DFT results

- Zn4S3Se (P3m1), +2.4% shear strain between [0001] and [1-100]: PBE total energy per atom referenced to zero strain 1.014 meV atom⁻¹, shear stress component 0.647 GPa